Computed values

Si(110) with a full monolayer of atomic H in atop positions, ordered monolayer of the alkene C8H8 (Si-H* + R-CH=CH2 → Si-CH2CH2R*, R = phenyl), areal density 3.19 nm⁻², 2-molecule supercell | optB88-vdW on rev-vdW-DF2 geometries (remark: not checked against measurements) | reaction energy per molecule (from the uncoated surface and the gas, negative if favourable): -1.68 eV
one Y atom adsorbed on the (0001) face of Ru whose fcc hollows are saturated with H | transition-state theory on RPBE with r²SCAN+rVV10's prefactor (remark: the same calculation in r2SCAN+rVV10 missed its lab check on barriers; the adatom is metastable, as it's lower once it enters or rearranges the surface) | rate per path of hopping in the easiest direction (25 °C): 310 s⁻¹ | rate per path of hopping in the easiest direction (100 °C): 28000 s⁻¹ | rate per path of hopping in the easiest direction (250 °C): 4.8e+06 s⁻¹ | rate per path of hopping in the easiest direction (400 °C): 8.3e+07 s⁻¹
clean m-HfO2(-111), N atom (bonded to 2 C and Hf, and to Hf of the surface; one of 2 alike) of intact adsorbed Hf(NEtMe)4, surface concentration Γ = 0.76 nm⁻² | r²SCAN ΔSCF on r²SCAN+rVV10 geometries (remark: not checked against measurements) | core-level N 1s binding-energy shift (relative to N bonded to 2 C and Hf in gaseous Hf(NEtMe)4): -0.03 eV
gaseous Ag(PMe3), name: (trimethylphosphine)silver | G0W0@ωB97X-D3(BJ)//ωB97X-D3(BJ) (remark: not checked against measurements) | binding energy of occupied level 7 (counted from the highest, with levels of like energy grouped): 12.5 eV | binding energy of occupied level 8 (counted from the highest, with levels of like energy grouped): 14.3 eV | binding energy of occupied level 9 (counted from the highest, with levels of like energy grouped): 14.8 eV | binding energy of occupied level 10 (counted from the highest, with levels of like energy grouped): 15.5 eV | binding energy of occupied level 11 (counted from the highest, with levels of like energy grouped): 15.9 eV | binding energy of occupied level 12 (counted from the highest, with levels of like energy grouped): 18.4 eV
gaseous MoCl5(NHMe), name: pentachloro(methylamido)molybdenum | binary-encounter-Bethe (BEB) theory on G0W0 levels//ωB97X-D3(BJ) (remark: not checked against measurements) | total electron-impact ionization cross section at 12 eV: 0.927 Å² | total electron-impact ionization cross section at 15 eV: 4.62 Å² | total electron-impact ionization cross section at 20 eV: 11.5 Å² | total electron-impact ionization cross section at 30 eV: 20.4 Å² | total electron-impact ionization cross section at 50 eV: 27.2 Å² | total electron-impact ionization cross section at 70 eV: 28.3 Å²
non-crystalline InGaZnO4 formed by cooling at 270 kelvin per picosecond, O atom (neighbours Zn at 1.91 Å (which has 4 O), In at 2.11 Å (5 O), In at 2.15 Å (3 O); 3.48 Å from the defect) at an O vacancy with one H 4.0 Å away (charge -1; as H on metal; the missing O was bonded to 2 In and 1 Ga; the metals nearest to the vacant site are Zn at 1.7 Å, In at 2.0 Å, In at 2.5 Å, Zn at 3.0 Å and Ga at 3.5 Å) | r²SCAN (remark: such values missed their lab check; a learned potential made the glass; it may ionize in a larger cell; metals trap two of the electrons, and in HSE06 such forms are almost never as stable as charge +1) | quadrupole coupling C_Q of ¹⁷O: 5.11 MHz | field-gradient asymmetry η: 0.44
isolated Ru atom on a suspended pristine 1T-PtSe2 monolayer | r²SCAN+rVV10 (remark: this method missed its lab check; may not be converged; at its deepest site the atom has taken the place of one Pt, which it pushed off) | binding energy (at its deepest site, against the free atom, positive if bound): 3.77 eV | energy relative to bulk Ru (at its deepest site): 2.91 eV
4H-SiC(0001) with 1 ML of OH atop the surface Si atoms, band of the O-H stretch of weakly hydrogen-bonded OH bonded to Hf and Si (one mode per cell) at the reacting site after the step O-H* + HfCl4 → O-HfCl3* + HCl, computational cell 1.0 nm² in area | r²SCAN+rVV10 (remark: an idealized termination; the product may have lower forms) | mean length of the stretching bonds: 0.976 Å | Cartesian force constant between the bond's two atoms (along the bond): 43.6 eV/Å² | hydrogen-bond length from H to O: 2.35 Å
Ga vacancy (V_Ga) near the heterojunction of pseudomorphic Al0.25Ga0.75N with GaN(0001), depth 1.0 Å in GaN, interface 1 = Ga-polar (0001) GaN meeting Al0.25Ga0.75N, 4 N nearest neighbours | r²SCAN (remark: one site in one model; shallow levels aren't counted; the defect moves or rebonds away from this site) | stable charge with the Fermi level at the VBM of GaN: 3 e | stable charge with the Fermi level at the CBM of GaN: -3 e
Ru2Al3 (No. 139), Mn substitutional on Ru | optB86b-vdW on r²SCAN geometries (remark: not checked against measurements) | solution energy (against bulk Mn and bulk Ru): 1.13 eV
F adatom on bare RuAl(110) | rev-vdW-DF2 (remark: not checked against measurements) | adsorption energy from the free atom (negative if bound): -4.763 eV
amorphous In-Ga oxide (In:Ga = 1:2), O atom (bonded to 3 In and 1 Ga; 3.26 Å from the defect) at an O vacancy holding two H (charge +2; as one H on metal and a hydroxyl; the missing O was bonded to 2 In and 1 Ga; nearest metals Ga at 1.9 Å, In at 2.3 Å, In at 2.4 Å, In at 3.4 Å and Ga at 3.5 Å) | r²SCAN (remark: not checked against measurements; a learned potential made the glass; includes a lasting rearrangement of the glass; without the cell's charged background, about 0.2 eV higher per unit of positive charge; with the core hole its sign may differ) | initial-state O 1s binding-energy shift (relative to its element's mean in the defect-free film): 0.22 eV | initial-state O 1s binding-energy shift (relative to the same atom without the defect): 0.00 eV